Calculated properties

When Nb2 O9 Si1 Y2 [C2/m, monoclinic] is calculated with PBEsol, the average volume per atom is 12 Å3/atom.